| crystal | space group | case | expt. | method | remark | result |
|---|---|---|---|---|---|---|
| Hf2RhZn | - | (110)-cut slab, about 9 Å thick, with Au for the outermost Rh | - | r2SCAN | - | D(E) averaged from about 0.2 eV below to about 0.2 eV above EF 0.921 states/eV per atom |
| Co3CuS8 | R-3, no. 148 | tellurium at the sulfur position (next to 3 Co and 1 S), 1 in 16 | - | r2SCAN | - | D(E) averaged from about 0.4 eV below to about 0.4 eV above EF 0.547 states/eV per atom |
| Rb2TiF5 | Immm | (010) surface, 6.3 Å film | - | r2SCAN | - | conduction band minimum below the vacuum level 1.84 eV |
| In5N2As3 | Imm2 | Sn substituting for As (site 1 of 2), 1 in 9 | - | PBEsol | doubtful: it relaxed to a cell whose proportions differ from the given one's by over 8% | D(E) averaged from about 0.4 eV below to about 0.4 eV above EF 0.117 states/eV per atom |
| Ti2V2C3N | R-3m, no. 166 | iron at the vanadium position, 1 in 8 | - | BEEF-vdW | - | D(E) averaged from about 0.4 eV below to about 0.4 eV above EF 0.421 states/eV per atom |
| AuCuIn4 | P4/mmm | neutral Au vacancy, 24-atom cell, from the pure elements | - | PBEsol | - | energy of formation 1.23 eV |
| stannite-type Cu2HgGeS4 | - | platinum at the copper position, 1 in 8 | undoped Cu2HgGeS4 (high-temperature orthorhombic, Pmn21): band gap = 1.6 eV | HSE06 | - | computed largest eigenvalue gap in the neighborhood of the Fermi level 0.455 eV; computed E_LUMO − E_HOMO 0.000 eV |
| LiBaSb | P6_3/mmc, no. 194 | neutral lithium vacancy, 24-atom cell | - | PBEsol | - | computed largest eigenvalue gap in the neighborhood of the Fermi level 0.633 eV; computed E_LUMO − E_HOMO 0.000 eV |
| KCaBr3(0001) surface | R-3, no. 148 | 14.3 Å film | - | PBEsol | - | IP 7.48 eV |
| alpha-CaF2 | - | oxygen at the fluorine position, 12.5% O | - | sX-LDA | - | net magnetic moment of the simulation cell (spin only) 1 Bohr magnetons; maximum spin magnetic moment on a single atom 0.947 Bohr magnetons |
| Ta2Mo2C3 | P-1, no. 2 | neutral tantalum vacancy, 28-atom cell, from the pure elements | - | MACE-MPA-0 (machine-learned potential) | - | energy of formation 4.05 eV |
| ZnCdHgO3 | C2/m, no. 12 | - | - | LDA | doubtful: it includes the strain energy of another functional's geometry | formation enthalpy -1.11 eV per atom |
| Ti6ZnGa | Pm-3 | Ge substituting for Ga, 1 in 4 | - | TM | - | D(E) averaged from about 0.4 eV below to about 0.4 eV above EF 1.202 states/eV per atom |
| V2Al3 | C2/m, no. 12 | - | - | PBEsol+DMFT | - | max. long-lived d moment (PM state) 0.176 Bohr magnetons; maximum equal-time d-shell moment 1.895 Bohr magnetons |
| MgCo3Al2 | - | (110)-cut slab, about 8 Å thick | - | r2SCAN | doubtful: the cells may be in different spin or electronic states, so their differences needn't come from the stated change | D(E) averaged from about 0.2 eV below to about 0.2 eV above EF 0.438 states/eV per atom; spin polarization near the Fermi level -16.45 %; maximum spin magnetic moment on a single atom 1.539 Bohr magnetons |
| LaYSiO5 | Pc, no. 7 | antimony at the silicon position (site 1 of 2), 1 in 4 | - | PBEsol | - | computed largest eigenvalue gap in the neighborhood of the Fermi level 2.106 eV; computed E_LUMO − E_HOMO 0.390 eV |
| gamma-TeO2 | - | beryllium at the tellurium position, 1 in 8 | undoped TeO2 (α, P41212): optical gap = 3.75 eV | PBEsol | - | computed largest eigenvalue gap in the neighborhood of the Fermi level 2.566 eV; computed E_LUMO − E_HOMO 2.566 eV |
| InGa2B2Sb5 | R3m | (11-20) surface, 8.2 Å film | - | optPBE-vdW | - | IP 4.72 eV |
| V8Co(110) surface | I4/mmm, no. 139 | 6.2 Å film | - | LDA | - | D(E) averaged from about 0.2 eV below to about 0.2 eV above EF 1.506 states/eV per atom |
| K2RuF2Cl4 | C2/m, no. 12 | neutral ruthenium self-interstitial, 36-atom cell | - | PBEsol | doubtful: the moment doesn't fit the electron count, so bands are partly filled on this k-mesh | computed E_LUMO − E_HOMO 0.000 eV |
| Sn3Ge4C(11-20) surface | P3m1, no. 156 | 6.1 Å film | - | HISS | doubtful: it includes the strain energy of another functional's geometry | γ_surf 0.60 J m-2 |
| LiAgCdGeSe3Te | P1 | - | - | HSE06 | - | mixing energy relative to Li2CdGeSe3Te and Ag2CdGeSe3Te in the Cm structure -1.634 meV per atom |
| Pd2Cu13 | P-1, no. 2 | neutral copper vacancy (site 2 of 7), 30-atom cell | - | r2SCAN | - | mean outward relaxation of the nearest neighbours around the defect -0.022 Å; maximum host-atom displacement 0.099 Å |
| Mn2FePdNi2(110) surface | P4mm, no. 99 | 7.7 Å film | - | BEEF-vdW | - | work function φ 4.60 eV |